Compound	System	Theory	Remark	Result
NO(ads) on RuAl(110), mixed Al–Ru termination	1.01 nm² cell	r2SCAN+rVV10//rev-vdW-DF2	not checked against measurements; lies above a mixture of thinner and denser layers in rev-vdW-DF2; the slab's lower magnetic state isn't used	average chemisorption or physisorption energy per adsorbate at 14.8 per nm², negative if bound -1.81 eV
CH₃/Ir(100)	1.19 nm² cell	rev-vdW-DF2	a forced packing, past saturation	average chemisorption or physisorption energy per adsorbate at 10.9 per nm², negative if bound -1.94 eV; average chemisorption or physisorption energy per adsorbate at 11.8 per nm², negative if bound -1.74 eV